## zinc-blende AlP [F-43m], Ba_Al
DD-RSH-CAM results
remark: this method missed its lab check on levels
ZPL for capture of a valence-band hole (initial charge state -1): 1.44 eV
Franck–Condon relaxation energy on hole trapping by the -1 charge state: 0.31 eV
mean phonon energy ħω for hole capture at q = -1: 33 meV
lower-bound estimate of the Huang–Rhys parameter S for hole trapping in charge state -1: 9.2
classical energy barrier for hole capture by multiphonon emission at charge -1: 1.04 eV
vertical emission energy for radiative hole capture by the -1 state: 1.13 eV

## the third intermediate in the aqueous cleavage of the Sn-O bond of Sn(OH)3-OSn(OH)3 (a cluster model of SnO2) by HF2⁻, no further explicit waters, etchant at 1 mol/L, a path on which the metal first binds the new group; at this point: with the bond whole and a new group other than water on the metal
B3LYP-D4/C-PCM results
Sn–O distance to the leaving group: 2.127 Å